Computed values

formula, space group, method, theoretical E_gap [eV]
RhMo2Te4, P1, HSE06+D3, 0.3